First-principles data

Mg3ZnSeS3 (#221) | PW91 (remark: doubtful: it includes the strain energy of another functional's geometry) | energy of mixing from Mg3ZnS4 and Mg3ZnSe4 in the Pm-3m structure: 27.89 meV/atom
Mg3ZnSe2S2 (#123) | GGA-PBE (remark: doubtful: it includes the strain energy of another functional's geometry) | energy of mixing from Mg3ZnS4 and Mg3ZnSe4 in the Pm-3m structure: 14.01 meV/atom